Formula & System & Method & Pseudocubic short-axis length [Å] & Intermediate pseudo-cubic cell parameter [Å] & Longest edge of the pseudocubic cell [Å] \\
\hline
antipolar orthorhombic (Pbca) HfO2 with Y on 12.5% of the cation sites and compensating vacancies on 3.12% of the O sites, with the dopants clustered on neighbouring sites & stress-free, Hf28Y4O62 cell & LDA & 4.997 & 5.063 & 5.180 \\